Simulation summary

Formula & Symmetry & Case & Functional & Remark & Work function [eV] \\
\hline
VMoSi (10-10) surface & P-62m, No. 189 & 5.7 Å thick layer & PBEsol & - & 4.87 \\
GaAl2PAs2 & Immm & (100) surface, 5.4 Å film & HSE06 & doubtful: this k-mesh is coarse for a metal & 4.84 \\